DFT results

According to DD-r²SCANH, wurtzite ClLi has a DD-r2SCANH minimum direct gap minus fundamental gap of 0.00 eV.